Calculated properties

Compound; Symmetry; System; Functional; Remark; Result; experiment
interstitial H in a stack of amorphous Al2O3 between Pt(111) electrodes; -; 1.1 Å from the electrode's outer plane at interface 1, 9.9×10¹³ per cm²; LAK; "one site in one model; run without spin"; "number of electrons the electrode gains from the defect, from Bader analysis -0.05; Q_Bader(H) -0.03 e"; -
monoclinic (P21/c) Hf0.5Zr0.5O2 with La on 6.25% of the cation sites and compensating vacancies on 1.56% of the O sites; -; clamped to the polar phase's (111) plane at -3% biaxial strain, in its own lowest orientation, one quasi-random Hf15Zr15La2O63 cell; LDA; not checked against measurements; "shortest cell edge in the pseudocubic setting 5.068 Å; bpc (apc ≤ bpc ≤ cpc) 5.101 Å; length of the longest pseudocubic cell edge 5.180 Å"; -
gas-phase negative ion formation via e⁻ + NbS2 → NbS + S⁻; -; -; ωB97M-V//ωB97X-D3(BJ); not checked against measurements; minimum energy thermochemically required for the reaction at 0 K 2.75 eV; -
aqueous cleavage of the Si-Si bond of SiH(OH)-SiH2 in the ring SiH(OH)(SiH2)3 (a cluster model of amorphous silicon) by F⁻; -; 3 further explicit waters, etchant at 1 mol/L, associative path; DLPNO-CCSD(T)/CBS//B3LYP-D4 plus ωB97M-V/SMD solvation; "this method missed its lab check; in ωB97M-V/SMD it lies below a neighboring minimum, so is no barrier from that side"; free energy of the Si–Si cleavage transition state TS2 at 25 °C relative to the reactants at infinite separation 23.1 kJ/mol; -
Si-doped orthorhombic Pbcn Hf0.5Zr0.5O2 with 12.5% of cation sites doped; -; stress-free, one quasi-random Hf14Zr14Si4O64 cell; r2SCAN; not checked against measurements; computed energy gap (counting any defect levels) 4.61 eV; -
Si(100)-(2×1), with one H on each dimer atom; -; etch step (*Si)2(*SiH)SiH + HF(g) → (*Si)2(*SiH)SiF + H2(g) (HF replacing H), 1.18 nm² cell; transition-state theory on HSE06-D3(BJ)//r2SCAN+rVV10; r2SCAN+rVV10 missed its lab check on barriers; "log10 r (r in s⁻¹ per free site) from the gas phase at 1 Torr, 25 °C -17.2; log10 r (r in s⁻¹ per free site) from the gas phase at 1 Torr, 250 °C -8.4; log10 r (r in s⁻¹ per free site) from the gas phase at 1 Torr, 600 °C -3.6; log10 k (k in s⁻¹) at 25 °C, starting from the adsorbed state -10.8; log10 k (k in s⁻¹) at 250 °C, starting from the adsorbed state -1.0"; -
[GeF(OH)4]⁻(aq); -; trigonal bipyramidal, singlet; B3LYP-D4/C-PCM with no outer waters; -; "bond length r(O-H) at the H bearing the most positive charge 0.970 Å; zero-point energy (ZPE) 148.5 kJ/mol; ligancy of Ge 5"; -
AlMe2Cl adsorbed on hydroxylated monoclinic ZrO2(-111), with 4.5 bridging OH per nm²; -; coverage 0.75 per nm², intact; rev-vdW-DF2//r2SCAN+rVV10; "not checked against measurements; partly dissociated, with a bond stretched by over 18%; a bond of the surface opens"; E(adsorbate/surface) − E(surface) − ½E([AlMe2Cl]2) -1.77 eV; -
gas-phase reaction e + RuO2I2 → RuO2I + I⁺ + 2e; -; -; B2GP-PLYP-D3(BJ)//ωB97X-D3(BJ); "not checked against measurements; includes a large, rough spin-orbit shift"; minimum energy thermochemically required for the reaction at 0 K 12.15 eV; -
amorphous WO3 slab with a surface OH density of 4.1 per nm², modeling the native oxide on tungsten; -; "reaction Ru(tmm)(CO)3 → Ru(tmm)(CO)2* + CO (Ru(tmm)(CO)3 = tricarbonyl(trimethylenemethane)ruthenium) at a full inhibitor layer of butylphosphonic acid (bound by BuPO3H2 + OH* → PC4H10O3* + H2O; 1.4 per nm²), 1.46 nm² cell, gas at 10 Pa"; transition-state theory on rev-vdW-DF2//r2SCAN+rVV10; "not checked against measurements; an unconfirmed saddle; one patch of a glass that a learned potential made; with estimated vibrations"; common logarithm of the forward reaction rate coefficient (per second, from the adsorbed state) at 250 °C -3.7; -
the gas-phase ion-pair formation e⁻ + CFClBrI → CFBrI⁺ + Cl⁻ + e⁻; -; -; PBE0-D3(BJ)//ωB97X-D3(BJ); not checked against measurements; minimum energy thermochemically required for the reaction at 0 K 7.39 eV; -
RhO/Rh(211); -; -; rev-vdW-DF2; -; "d_min(Rh_ads-Rh_surf) 2.55 Å; d(O_ads–Rh_surf), shortest 2.00 Å; rhodium–oxygen bond length in the adsorbate 2.00 Å"; -
[NbO(C2H4NO2)(OH)2(H2O)] = [NbO(C2H4NO2)(OH)3]⁻ + H⁺ in aqueous solution; -; ligand, in any protonation state: glycinate; ωB97M-V/C-PCM//B3LYP-D4 with no outer waters and a literature proton hydration energy; the same calculation in ωB97M-V/SMD missed its lab check; ionisation constant pKa at 25 °C 7.9; -
ZrO2:Ce (12.5 cat%) in the monoclinic P21/c phase; -; clamped to the polar phase's (001) plane at +2% biaxial strain, in its own lowest orientation, one quasi-random Zr28Ce4O64 cell; r2SCAN; not checked against measurements; "shortest cell edge in the pseudocubic setting 5.218 Å; bpc (apc ≤ bpc ≤ cpc) 5.226 Å; length of the longest pseudocubic cell edge 5.429 Å"; -
aqueous [Ga(C6H5O3)(H2O)4]²⁺; -; "octahedral, singlet, ligand bound by 1 carbonyl O and 1 phenolic O; ligand, in any protonation state: maltolate"; B3LYP-D4/C-PCM with 12 explicit outer waters; -; "mean bond length from Ga to the ligand's phenolic O 1.971 Å; mean bond length from Ga to the ligand's carbonyl O 2.007 Å; mean Ga–O(H2O) bond length 2.005 Å; number of H-bonds donated to outer-shell waters 8; nHB accepted from outer-shell waters 3"; -
TiSi2; Fddd; interstitial C, under 1 bar each of CH4 and H2, if no compound forms; r2SCAN; not checked against measurements; "log10 of the carbon solubility (atoms per host atom) at 100 °C -34.0; log10 of the carbon solubility (atoms per host atom) at 400 °C -16.5; log10 of the carbon solubility (atoms per host atom) at 800 °C -8.1"; -
CsCl-type TiRh; -; -; RPBE; the lattice has imaginary phonons at 295 K in one or more functionals; unit-cell parameter a 3.1323 Å; a = 3.126 Å (CsCl type, 1273 K, X-ray diffraction)
W adatom on freestanding h-BN monolayer with one B vacancy and 3 O substituents on its rim; -; -; r2SCAN+rVV10; "not checked against measurements; the top is a crossing of two electronic states; a trap on the path costs more to leave; assumes that the spin changes freely"; out-of-plane migration barrier through the layer from the landing site 2.22 eV; -
reaction Cu(hfac)(cod)* + H* → Cu(cod)* + Hhfac* on Cu(111); -; Hhfac: hexafluoroacetylacetone (enol), cod: 1,5-cyclooctadiene, hfac: hexafluoroacetylacetonate; harmonic transition-state theory on optB88-vdW//rev-vdW-DF2; "the same calculation in rev-vdW-DF2 missed its lab check on barriers; a lower minimum than the products' lies just after the saddle; DFT didn't follow the whole path"; base-10 logarithm of the per-site reverse rate constant in s⁻¹ at 300 °C and unit coverages 10.0; -
Y2Rh3Ge; R-3m, no. 166; -; r2SCAN; not checked against measurements; "Y-s fraction of the projected DOS at the Fermi energy 8 %; Y p-orbital share of the PDOS at EF 1 %; Y d-orbital share of the PDOS at EF 29 %; Rh-s fraction of the projected DOS at the Fermi energy 3 %; Rh p-orbital share of the PDOS at EF 4 %; Rh d-orbital share of the PDOS at EF 41 %"; -
monoclinic (P21/c) Hf0.5Zr0.5O2 with La on 3.12% of the cation sites, Ga on 3.12% of the cation sites and compensating vacancies on 1.56% of the O sites; -; stress-free, one quasi-random Hf15Zr15LaGaO63 cell; LDA; not checked against measurements; "shortest cell edge in the pseudocubic setting 5.074 Å; bpc (apc ≤ bpc ≤ cpc) 5.154 Å; length of the longest pseudocubic cell edge 5.244 Å"; -
rock-salt phase of AlN containing 8.33 at.% Mg (cation basis) and 8.33 at.% O (anion basis); -; stress-free, one quasi-random Al44Mg4N44O4 cell; r2SCAN+rVV10; -; "average Bader charge per Al atom 2.54 e; average Bader charge per Mg atom 1.72 e; average Bader charge per N atom -2.54 e; average Bader charge per O atom -1.79 e"; -
gas-phase reaction TeH(OMe) → Te + MeOH; -; -; PBE0-D3(BJ); "not checked against measurements; spin-orbit coupling is treated only roughly"; "heat of reaction at 298 K (ΔH, negative if exothermic) 44.5 kJ/mol; reaction entropy at 298 K and 1 bar 111 J/(mol K)"; -
methylated amorphous SiO2 with 2.8 Si-CH3/nm² and 1.4 OH/nm² (model of SiOCH); -; reaction O-H* + SiPh(OMe)3 → O-SiPh(OMe)2* + MeOH (SiPh(OMe)3 = trimethoxy(phenyl)silane), 1.45 nm² cell, gas at 10 Pa; transition-state theory on r2SCAN+rVV10; "this method missed its lab check on sticking probabilities; one patch of a glass that a learned potential made; the slab may have a lower form"; "log10 of the site-normalised net rate (s⁻¹) at 150 °C, parallel reactions not considered -6.5; log10 of the site-normalised net rate (s⁻¹) at 250 °C, parallel reactions not considered -6.1; log10 of the site-normalised net rate (s⁻¹) at 350 °C, parallel reactions not considered -5.8; log10 of the site-normalised net rate (s⁻¹) at 450 °C, parallel reactions not considered -5.6"; -
isolated neutral Al–Se diatomic system; -; lowest electronic state found, relative to the separate atoms; scalar-relativistic r2SCAN; not checked against measurements; "interatomic potential energy U(r) at r = 0.5 Å 900.2 eV; interatomic potential energy U(r) at r = 0.7 Å 300.0 eV; interatomic potential energy U(r) at r = 0.8 Å 180.2 eV; interatomic potential energy U(r) at r = 0.9 Å 113.8 eV; interatomic potential energy U(r) at r = 1 Å 74.65 eV; interatomic potential energy U(r) at r = 1.1 Å 49.88 eV"; -
I2 adsorbed on Si-terminated tetragonal MoSi2(112); -; -; optB88-vdW//rev-vdW-DF2; the same calculation in rev-vdW-DF2 missed its lab check on binding energies; "harmonic Gibbs free energy of adsorption at 10 Pa and 200 °C -0.14 eV; harmonic Gibbs free energy of adsorption at 10 Pa and 300 °C 0.09 eV; harmonic Gibbs free energy of adsorption at 10 Pa and 400 °C 0.32 eV"; -
O_i defect in amorphous In-Ga-Zn oxide, cation ratio In:Ga:Zn = 2:3:1; -; at a site where it rests at charge 0 as a peroxide ion, with O bonded to In at 2.11 Å, In at 2.17 Å, and O bonded to In at 2.12 Å, In at 2.12 Å; HSE06 (relaxed in HSE06); "a learned potential made the glass; not checked against measurements, and a related check on crystals missed; the RPA puts such levels lower in energy; one site in one model"; transition level ε(0/2−) measured down from the CBM 1.35 eV; -
one F atom replacing one O atom in amorphous In-Ga-Zn oxide (In:Ga:Zn atomic ratio 2:2:1); -; at an O site originally bonded to In at 2.05 Å, In at 2.13 Å, In at 2.16 Å; HSE06 (relaxed in HSE06); "a learned potential made the glass; not checked against measurements; one site in one model"; transition level ε(+/−) measured down from the CBM -0.24 eV; -
gas-phase reaction Ti(NMe2)3(OiPr) → Ti(NMe2)3(OH) + propene; -; -; PBE0-D3(BJ); not checked against measurements; "ΔH^‡(298 K), single step 258.6 kJ/mol; entropy change from reactants to transition state at 298 K and 1 bar, one step 2 J/(mol K)"; -
(111)-oriented CoSi2 with a bare surface ending in the atomic planes Si, Co, Si; -; C atom (bonded to 3 H, and to Si of the surface) of intact adsorbed CH3, coverage 0.91 per nm²; RPBE ΔSCF on r2SCAN+rVV10 geometries; its lab check passed, but had no case like this; binding energy Eb of the carbon 1s level with respect to the Fermi energy after calibration to one experimental line 283.27 eV; -
the gas-phase reaction SiMe3Cl + HF → SiMe2FCl + CH4; -; -; PBE0-D3(BJ); -; "heat of reaction at 298 K (ΔH, negative if exothermic) -135.8 kJ/mol; reaction entropy at 298 K and 1 bar 5 J/(mol K)"; -
ZnInGaO4; R3m, no. 160; F dopant on an O site, ordered model, (1 Ga + 3 Zn)-coordinated O site, charge +1; r2SCAN; -; F off-site displacement Δr 0.22 Å; -